Simulation summary

Formula, Symmetry, System, experimental value, Method, Remark, Result
rhombohedral AuGaSeTe (11-20) surface, "R3m, rhombohedral", 6.4 Å film, -, GGA-PBEsol, -, mean distance to the nearest neighbour 2.472 Å; distance between the film's outermost nuclei 4.960 Å; shortest distance between two atoms 2.359 Å
GaAl7N8, Pm, "neutral N vacancy (site 3 of 8), 32-atom cell", -, GGA-PBEsol, doubtful, net spin moment of the cell 0.416 μB; largest spin moment on one atom 0.019 μB
Ba6N2BiAs, Fm-3m, -, -, PET-MAD-S 1.6+D3(BJ) (machine-learned potential), -, elastic Debye temperature 226.6 K
monoclinic InScO3 (100) surface, "C2/m, monoclinic", 11.5 Å film, -, CHGNet 0.3.0+D3(BJ) (machine-learned potential), -, surface energy 0.94 J/m²
α-PbO2-type TiO2 (001) surface, -, 9.8 Å film, TiO2 (phase not stated): electron affinity 3.9 eV, HSE, -, electron affinity 3.95 eV
trigonal TaWMo3P5, "P3m1, trigonal", "boron-on-phosphorus substitution (site 4 of 5), 1 in 20", -, DFT-LDA, -, lattice constant a 3.190 Å; lattice constant c 15.92 Å; mean distance from the doped site to its 6 nearest neighbours 2.377 Å; change in volume per atom -1.059 %
beta-Sn3N4, P63/m, "(0001) surface, 5.2 Å film", -, PBEsol+D3, -, work function 5.60 eV
tetragonal BaCdSbF (100) surface, "P4/nmm, tetragonal", 9.1 Å film, -, r²SCAN, -, surface energy 0.56 J/m²
trigonal MoVS2Te2, "P3m1, trigonal", -, -, r2SCAN+D3(BJ), -, density of states within about 0.4 eV of the Fermi level 0.211 states/eV per atom; spin polarisation near the Fermi level -21.56 %; largest spin moment on one atom 0.815 μB
monoclinic ordered Hf0.5Ti0.5O2 (100) surface, "C2/m, monoclinic", 12.1 Å film, -, GGA-PBEsol, -, mean distance to the nearest neighbour 1.907 Å; distance between the film's outermost nuclei 10.53 Å; shortest distance between two atoms 1.802 Å
Ti3Cr2N5, C2/m, "(100) surface, 16.7 Å film", -, GGA-PBEsol, -, density of states within about 0.2 eV of the Fermi level 0.329 states/eV per atom; spin polarisation near the Fermi level -19.92 %; largest spin moment on one atom 1.928 μB
PbCdTe2, Pmn21, "(100) surface, 9.1 Å film", -, DFT-LDA, -, electron affinity 4.46 eV
orthorhombic ordered Hf0.25Ti0.75O2, "Immm, orthorhombic", "tantalum-on-titanium substitution (site 2 of 2), 1 in 9", -, PW91, doubtful: it includes the strain energy of another functional's geometry, substitution energy 0.86 eV
PtCu5, Cmmm, "(010) surface, 16.1 Å film", -, MACE-MPA-0 (machine-learned potential), -, surface energy 1.46 J/m²
monoclinic ordered WS1.5Se0.5, "Pm, monoclinic", "ultrathin sheet, 2 layers", -, r2SCAN+D3(BJ), doubtful, electron affinity 3.88 eV
orthorhombic Sc2GaN3, "Cmc2_1, orthorhombic", -, -, AM05, -, volume 12.5 Å³ per atom